DFT results

When an O atom (bonded to 2 In and 1 Ga; 3.53 Å from the defect) at interstitial H (charge +1; as a hydroxyl; nearest metals Ga at 2.4 Å, In at 2.6 Å, Zn at 3.2 Å, Zn at 3.4 Å and Ga at 3.8 Å) in low-density a-InGaZnO$_{4}$ (ρ = 5.24 g/cm³) is calculated with r2SCAN meta-GGA (remark: not checked against measurements; a learned potential made the glass; the structure isn't a minimum in HSE06; without the cell's charged background, about 0.2 eV higher per unit of positive charge; with the core hole its sign may differ), the initial-state O 1s binding-energy shift (relative to its element's mean in the defect-free film) is -0.11 eV and the initial-state O 1s binding-energy shift (relative to the same atom without the defect) is 0.06 eV.